{"formula": "silicon carbide (SiC)", "sg": "P6_3mc", "case": "I3 (T2) fault on the (0001) plane", "xc": "HSE06 on r²SCAN geometries", "step in an electron's potential energy across the fault (going towards the cation face) [eV]": -0.254}